{"compound": "Eu deposited on Cd2SeTe(001)", "method": "r2SCAN with HSE06 band edges", "remark": "this method failed a lab check: a barrier's change between two contacts on one III–V crystal; this method failed a lab check: a barrier's change between two nitrides or other such compounds on Si or Ge", "n-type Schottky barrier height [eV]": -0.530, "p-type Schottky barrier height [eV]": 1.63}
{"compound": "PdSe2 monolayer on a Ga(010) electrode", "method": "r2SCAN+rVV10 with HSE06 band edges", "remark": "the sheet didn't stay whole; this method failed a lab check: a barrier's change between two contacts, against spectra", "n-type Schottky barrier height [eV]": 0.858, "p-type Schottky barrier height [eV]": 1.39}
{"compound": "Fm-3m Cu(100) on R-3 CaSnF6(11-20)", "method": "r2SCAN+rVV10 with HSE06 band edges", "remark": "this method failed a lab check: a barrier's change between two metals on one substrate", "n-type Schottky barrier height [eV]": 0.793, "p-type Schottky barrier height [eV]": 7.18}
{"compound": "InN(11-20) (P6_3mc) covered by RuAl(100) (Pm-3m)", "method": "r2SCAN+rVV10 with HSE06 band edges", "remark": "this method failed a lab check: a barrier's change between two metals on one substrate", "n-type Schottky barrier height [eV]": -0.885, "p-type Schottky barrier height [eV]": 1.57}
{"compound": "Mg3NF3(100) (Pm-3m) covered by IrO2(110) (P4_2/mnm)", "method": "r2SCAN+rVV10 with HSE06 band edges", "remark": "this method failed a lab check: a barrier's change between two metals on one substrate", "n-type Schottky barrier height [eV]": 4.09, "p-type Schottky barrier height [eV]": 1.39}
{"compound": "Fm-3m Pd(100) on Pnma CaSnO3(010)", "method": "r2SCAN+rVV10 with HSE06 band edges", "remark": "this method failed a lab check: a barrier's change between two metals on one substrate", "n-type Schottky barrier height [eV]": 1.62, "p-type Schottky barrier height [eV]": 2.59}
{"compound": "BaMg2As2(10-11) (P-3m1) covered by Mo3B2(100) (P4/mbm)", "method": "r2SCAN+rVV10 with HSE06 band edges", "remark": "this method failed a lab check: a barrier's change between two metals on one substrate", "n-type Schottky barrier height [eV]": 0.258, "p-type Schottky barrier height [eV]": 1.32}
{"compound": "P6/mmm LaGa2(10-12) on I-42d AgAlSe2(101)", "method": "r2SCAN+rVV10 with HSE06 band edges", "remark": "this method failed a lab check: a barrier's change between two metals on one substrate", "n-type Schottky barrier height [eV]": 0.451, "p-type Schottky barrier height [eV]": 1.86}
{"compound": "Fm-3m Ag(100) on I41/amd HfSiO4(110)", "method": "r2SCAN+rVV10 with HSE06 band edges", "remark": "this method failed a lab check: a barrier's change between two metals on one substrate", "n-type Schottky barrier height [eV]": 2.07, "p-type Schottky barrier height [eV]": 5.22}
{"compound": "TiO2(110) (P4_2/mnm) covered by Cu2GeTe3(010) (Imm2)", "method": "r2SCAN+rVV10 with HSE06 band edges", "remark": "this method failed a lab check: a barrier's change between two metals on one substrate", "n-type Schottky barrier height [eV]": 0.605, "p-type Schottky barrier height [eV]": 2.77}
{"compound": "Im-3m Mo(111) on I41/a SrMoO4(001)", "method": "r2SCAN+rVV10 with HSE06 band edges", "remark": "this method failed a lab check: a barrier's change between two metals on one substrate", "n-type Schottky barrier height [eV]": 0.580, "p-type Schottky barrier height [eV]": 4.60}
{"compound": "P63/mmc Ti2AlC(0001) on P-3m1 MgBr2(0001)", "method": "r2SCAN+rVV10 with HSE06 band edges", "remark": "this method failed a lab check: a barrier's change between two metals on one substrate", "n-type Schottky barrier height [eV]": 1.46, "p-type Schottky barrier height [eV]": 4.00}
{"compound": "C2/m CuAl(10-1) on R-3c IrF3(0001)", "method": "r2SCAN+rVV10 with HSE06 band edges", "remark": "this method failed a lab check: a barrier's change between two metals on one substrate", "n-type Schottky barrier height [eV]": 0.968, "p-type Schottky barrier height [eV]": 2.26}
{"compound": "Ag2SeO4(001) (Fddd) covered by Ta2AlC(0001) (P6_3/mmc)", "method": "r2SCAN+rVV10 with HSE06 band edges", "remark": "this method failed a lab check: a barrier's change between two metals on one substrate", "n-type Schottky barrier height [eV]": 0.310, "p-type Schottky barrier height [eV]": 1.72}
{"compound": "RbErO2(0001) (R-3m) covered by Nd(0001) (P6_3/mmc)", "method": "r2SCAN+rVV10 with HSE06 band edges", "remark": "this method failed a lab check: a barrier's change between two metals on one substrate; 4f levels left out", "n-type Schottky barrier height [eV]": 4.41, "p-type Schottky barrier height [eV]": 0.680}
{"compound": "SnSe2 monolayer on a Ru(0001) electrode", "method": "r2SCAN+rVV10 with HSE06 band edges", "remark": "the sheet didn't stay whole; this method failed a lab check: a barrier's change between two contacts, against spectra", "n-type Schottky barrier height [eV]": 0.300, "p-type Schottky barrier height [eV]": 1.14}
{"compound": "NaTmS2(10-14) (R-3m) covered by Ag(100) (Fm-3m), coincidence cell 2", "method": "r2SCAN+rVV10 with HSE06 band edges", "remark": "this method failed a lab check: a barrier's change between two metals on one substrate; 4f levels left out", "n-type Schottky barrier height [eV]": 0.837, "p-type Schottky barrier height [eV]": 2.33}
{"compound": "SnSb2Te4(0001) (R-3m) covered by TmTl(100) (Pm-3m), coincidence cell 2", "method": "r2SCAN+rVV10 with HSE06 band edges", "remark": "this method failed a lab check: a barrier's change between two metals on one substrate; 4f levels left out", "n-type Schottky barrier height [eV]": 0.113, "p-type Schottky barrier height [eV]": 0.105}
{"compound": "Ag2SiS3(001) (P2_1/c) covered by LaBi(100) (Fm-3m)", "method": "r2SCAN+rVV10 with HSE06 band edges", "remark": "this method failed a lab check: a barrier's change between two metals on one substrate", "n-type Schottky barrier height [eV]": 0.811, "p-type Schottky barrier height [eV]": 1.70}
{"compound": "a-Hf0.8Ba0.2O1.8 gate dielectric on GaN", "method": "r2SCAN with hybrid band edges", "remark": "a learned potential made the glass; this method failed a lab check: barrier for electrons", "conduction band offset (insulator minus the semiconductor) [eV]": 1.95}
{"compound": "Cs2PtC2(10-10) (P-3m1) covered by TaO2(110) (P4_2/mnm)", "method": "r2SCAN+rVV10 with HSE06 band edges", "remark": "this method failed a lab check: a barrier's change between two metals on one substrate", "n-type Schottky barrier height [eV]": 1.39, "p-type Schottky barrier height [eV]": 0.124}
{"compound": "NiSi2 deposited on CdSe(10-10)", "method": "r2SCAN with HSE06 band edges", "remark": "this method failed a lab check: a barrier's change between two contacts on one III–V crystal; this method failed a lab check: a barrier's change between two nitrides or other such compounds on Si or Ge", "n-type Schottky barrier height [eV]": 0.148, "p-type Schottky barrier height [eV]": 1.27}
{"compound": "Mo(110) on Ta2O5(111) (B-type pentoxide structure)", "method": "r2SCAN+rVV10 with HSE06 band edges", "n-type Schottky barrier height [eV]": 0.891}
{"compound": "ZnO(11−20)/Bi(0001) interface", "method": "r2SCAN+rVV10 with HSE06 band edges", "n-type Schottky barrier height [eV]": 0.195}
{"compound": "Pa-3 CoS2(100) on I41/amd BaCu2O2(001)", "method": "r2SCAN+rVV10 with HSE06 band edges", "remark": "this method failed a lab check: a barrier's change between two metals on one substrate", "n-type Schottky barrier height [eV]": 1.86, "p-type Schottky barrier height [eV]": 0.724}
{"compound": "BaO2H2(10-1) (P2_1/c) covered by Ag(111) (Fm-3m), coincidence cell 2", "method": "r2SCAN+rVV10 with HSE06 band edges", "remark": "this method failed a lab check: a barrier's change between two metals on one substrate", "n-type Schottky barrier height [eV]": 3.29, "p-type Schottky barrier height [eV]": 3.19}
{"compound": "MoSe2(0001) (P6_3/mmc) covered by Pd3B(010) (Pnma)", "method": "r2SCAN+rVV10 with HSE06 band edges", "remark": "this method failed a lab check: a barrier's change between two metals on one substrate", "n-type Schottky barrier height [eV]": 0.414, "p-type Schottky barrier height [eV]": 0.987}
{"compound": "LaCuO2(01-12) (R-3m) covered by ErMg(100) (Pm-3m)", "method": "r2SCAN+rVV10 with HSE06 band edges", "remark": "this method failed a lab check: a barrier's change between two metals on one substrate; 4f levels left out", "n-type Schottky barrier height [eV]": 0.512, "p-type Schottky barrier height [eV]": 3.30}
{"compound": "a-Ta0.6La0.4O2.1 gate dielectric on 4H-SiC", "method": "r2SCAN with hybrid band edges", "remark": "a learned potential made the glass; this method failed a lab check: barrier for electrons", "conduction band offset (insulator minus the semiconductor) [eV]": 0.305}
{"compound": "F-43m NiMnSb(100) on I4/mmm SnF4(001)", "method": "r2SCAN+rVV10 with HSE06 band edges", "remark": "this method failed a lab check: a barrier's change between two metals on one substrate", "n-type Schottky barrier height [eV]": -0.0212, "p-type Schottky barrier height [eV]": 5.56}
{"compound": "Fm-3m NiSi2(110) on P42/mnm TiO2(100)", "method": "r2SCAN+rVV10 with HSE06 band edges", "remark": "this method failed a lab check: a barrier's change between two metals on one substrate", "n-type Schottky barrier height [eV]": 0.473, "p-type Schottky barrier height [eV]": 2.90}
{"compound": "Ca3SnO(100) (Pm-3m) covered by WSi2(001) (I4/mmm)", "method": "r2SCAN+rVV10 with HSE06 band edges", "remark": "this method failed a lab check: a barrier's change between two metals on one substrate", "n-type Schottky barrier height [eV]": 0.694, "p-type Schottky barrier height [eV]": -0.453}